[r²SCAN] rhombohedral Al4GaN5 (R-3m) (remark: doubtful): harmonic mean of the directional hole effective masses = 0.945 m₀
[rVV10] rhombohedral CaPS3 (R-3): harmonic mean of the directional hole effective masses = 1.480 m₀, Hill-averaged shear modulus GH = 14.94 GPa, polycrystalline Young's modulus (Hill) = 37.75 GPa, C11 = 73.99 GPa, C12 = 25.08 GPa, C13 = 10.12 GPa